Simulation summary

GGA-PBEsol predicts that Mn6FeCo5 (Immm, #71) has a volume of 11.0 Å³ per atom.
vdW-DF3-opt2 predicts that BaSr3Ni2H8 (Amm2, #38) has a volume of 14.7 Å³ per atom.